Simulation summary

[PBEsol] otherwise H-passivated (110) surface of Si, band of the Si-H stretch of SiH bonded to Ge and two Si (one mode per cell) at the reacting site after the step AsH3(g) → AsH2* + H* (at two bonded surface atoms (bare Ge and bare Ge)), 1.3 nm² cell (remark: the product may have lower forms): vibrational frequency in the harmonic approximation = 2077 1/cm
[HSE06 on r²SCAN geometries] cubic AsGa (F4̄3m), substitutional Be on the Ga site at the As core of the Lomer edge dislocation, Burgers vector 1/2⟨110⟩, line along ⟨110⟩, glide plane (001), core structure: 5/7 ring, one defect per 16.0 Å of line (remark: the same calculation in r2SCAN missed its lab check in Si; includes the potential of a charged line, which depends on the cell; the crystal between the cell's cores is strongly sheared): binding energy to the dislocation in charge state -1 (positive = attractive) = 0.59 eV
[rev-vdW-DF2] CH₃* on Si-terminated tetragonal MoSi₂(112) precovered with 16.9 Si*/nm², 1.24 nm² cell (remark: the surface itself rearranges; the layer rearranges into a lower form than its reference; the layer has a lower arrangement that the search missed): q_ads (Bader) = -0.64 e, work function shift upon adsorption = -0.43 eV, highest unscaled harmonic adsorbate frequency ω_max = 3021 1/cm
[rev-vdW-DF2] pristine Ir(111), ordered monolayer of the phosphonic acid C6H6F9O3P (R-PO(OH)2 → RPO3H* + ½ H2, R = 1H,1H,2H,2H-perfluorohexyl), 2.62 molecules per nm², 1 per cell (remark: not checked against measurements; a thicker slab probably binds a little more strongly): average reaction energy per adsorbate (uncoated surface and gas as reference, negative = favourable) = -1.53 eV, ΔE_rxn per unit area (vs uncoated surface + gas, negative if exothermic) = -4.0 eV/nm²
[CCSD(T)//ωB97X-D3(BJ)] gaseous SbCl3(OMe2), name: trichloro(dimethyl ether)antimony (remark: not checked against measurements): vertical ionization energy = 9.93 eV, IP_ad = 9.30 eV, electron affinity at the fixed neutral geometry = 0.09 eV, AEA to a weakly bound anionic complex of fragments = 1.62 eV, VDE of the anionic complex of weakly interacting fragments = 3.67 eV
[HSE06 on r²SCAN geometries] a-In-Ga-O (cation ratio In:Ga = 2:1), In atom (bonded to 6 O; 1.81 Å from the defect) at an O vacancy (charge +2; the missing O was bonded to 2 In and 2 Ga; nearest metals In at 1.8 Å, Ga at 2.1 Å, In at 2.2 Å, Ga at 2.6 Å and Ga at 3.4 Å) (remark: such values missed their lab check, which had only other elements; a learned potential made the glass; includes a lasting rearrangement of the glass): ¹¹⁵In quadrupolar coupling constant C_Q = 165 MHz
[HSE06 ΔSCF on r²SCAN+rVV10 geometries] OH-terminated m-ZrO₂(001) (7.5 bridging OH nm⁻²), C atom (in C12H29N3Ta; bonded to N and 3 C) of the adsorbed product of the step O-H* + Ta(NtBu)(NEt2)3 → O-Ta(NtBu)(NEt2)2* + HNEt2, coverage 0.93 per nm² (remark: not checked against measurements; the product may have lower forms): core-level C 1s binding-energy shift (relative to C bonded to N and 3 C in gaseous Ta(NtBu)(NEt2)3) = -0.28 eV
[HSE06] HfZrO4 (Pc), Sc on Hf's site next to a vacancy of O, an ordered alloy, in its lowest form at each charge (remark: the supercell may bias an open shell's anisotropy; its two charges lie on unlike sites or axes; not checked against measurements): (0/-1) charge transition level above the VBM at -1.5% hydrostatic volume change = 4.258 eV, (0/-1) charge transition level above the VBM at +1.5% hydrostatic volume change = 4.293 eV, Fermi level above E_V at which the stable charge state changes between 0 and -1, with -2% biaxial strain in the (001) plane = 4.333 eV, Fermi level above E_V at which the stable charge state changes between 0 and -1, with +2% biaxial strain in the (001) plane = 4.237 eV, ε(0/-1) − E_VBM under [100] uniaxial stress at -1% strain = 4.267 eV, ε(0/-1) − E_VBM under [100] uniaxial stress at +1% strain = 4.279 eV
[r2SCAN] orthorhombic NiSi (Pnma), freestanding (010) thin film (t = 0.67 nm), 4 atomic layers, with 3.5 Cl atoms/nm² adsorbed in an ordered layer on the top face: relaxed interlayer spacing d_1,2 (layers numbered from the top) = 1.513 Å, relaxed interlayer spacing d_2,3 (layers numbered from the top) = 1.665 Å, relaxed interlayer spacing d_3,4 (layers numbered from the top) = 1.575 Å
[transition-state theory on PBEsol with r²SCAN+rVV10's prefactor] lone Na atom adsorbed on H-covered Ge(100)-2×1 (two H per dimer, one on each Ge atom) (remark: the same calculation in r2SCAN+rVV10 missed its lab check on barriers; it lies within the top layers, so is no ordinary adatom): surface-diffusion hop rate per path, second-lowest-barrier direction, 25 °C = 4.4e+06 s⁻¹, surface-diffusion hop rate per path, second-lowest-barrier direction, 100 °C = 5.3e+07 s⁻¹, surface-diffusion hop rate per path, second-lowest-barrier direction, 250 °C = 9e+08 s⁻¹, surface-diffusion hop rate per path, second-lowest-barrier direction, 400 °C = 4.3e+09 s⁻¹
[DD-PBE0 on HSE06 geometries] GaN, complex of a Mn substitutional on Ga and an In substitutional on Ga (Mn_Ga–In_Ga), charge +2, spin 1, about C1 symmetry, nucleus: In with 4 N at 2.08 to 2.18 Å, part of the defect, 3.25 Å from the atom with the most spin (remark: the isotropic part lacks core polarization): isotropic part of the ¹¹⁵In hyperfine interaction = 42.1 MHz, anisotropic ¹¹⁵In hyperfine interaction constant b (A∥ = a + 2b) = 3.41 MHz
[B3LYP-D4/C-PCM] the second intermediate in the aqueous cleavage of the Si-Si bond of SiH2(SiH3)-SiH3 (a cluster model of silicon) by HF2⁻, 6 further explicit waters, etchant at 1 mol/L, associative path; at this point: with the bond broken and a new group on the center: d(Si–Si) for the bond to the leaving group = 3.944 Å, silicon–fluorine distance in the new bond = 1.661 Å, angle between the newly formed bond and the leaving-group bond = 90 °
[r2SCAN] O vacancy near the interfaces of ZrO₂ over SiO₂ on Si(001), 0.1 Å into the amorphous SiO2 from interface 3, the second interface of SiO2 with ZrO2, at a site bonded to 3 Zr, Fermi level at the VBM of Si, against O2 molecules (remark: one site in one model; not checked against measurements): formation energy, charge state +1 = 5.72 eV, formation energy, charge state 0 = 5.92 eV
[PBEsol] β-Si₃N₄(0001) with surface densities of 6.0 nm⁻² for NH₂ and 6.0 nm⁻² for NH, band of the rock of NH2 bonded to Si (mixed with the motion of the slab's own bonds; 7 modes per cell) at the reacting site before the step N-H* + MoF6 → N-MoF5* + HF, 1.5 nm² cell (remark: not checked against measurements; other bonds also changed, which the equation doesn't show; rough, from few k-points): I_IR per cell (in-plane, x + y) = 980 km/mol
[ωB97X-D3(BJ)] gaseous SeH(NEt2)⁻, doublet, in loosely held pieces, anion of: (diethylamido)hydridoselenium: minimum interatomic separation between Se and H = 1.472 Å, r(Se-N) = 4.325 Å
[r²SCAN molecular dynamics] initially bare TiN(100), after 5.6 exchanges per nm² of N for O, one impact of a neutral 25 eV Ar atom, incident along the normal, aimed at a point 0.1 Å from the highest Ti atom, on a line that passes 0.10 Å from Ti 0.2 Å below the top and 1.94 Å from N at the top, slab at 0 K (remark: one trajectory, not a mean): largest depth attained by Ar along the inward normal from the uppermost host atom (negative above it) = -1.07 Å, distance of closest approach between the projectile and any N atom = 2.30 Å, distance of closest approach between the projectile and any O atom = 2.43 Å, distance of closest approach between the projectile and any Ti atom = 1.52 Å, max. recoil KE of any Ti slab atom = 13.98 eV, max. recoil KE of any N slab atom = 2.96 eV